Calculated properties

A hydroxyl's O at interstitial H (charge -1; with two electrons trapped on metals) in amorphous InGaZnO4 (cooled at 270 K/ps) was studied in r2SCAN (remark: such values missed their lab check; a learned potential made the glass; some sites may ionize in a larger cell; some sites aren't minima in HSE06; most sites include a lasting rearrangement of the glass; most sites are probably less stable than at charge +1), where its mean abs(C_Q) of ¹⁷O over 34 sites equals 5.53 MHz, its min abs(C_Q) of ¹⁷O over 34 sites equals 3.46 MHz, its maximum magnitude of the ¹⁷O quadrupolar coupling constant C_Q over 34 sites equals 7.29 MHz and its spread (1 s.d.) in the absolute value of the nuclear quadrupole coupling constant C_Q of ¹⁷O among 34 sites equals 1.11 MHz.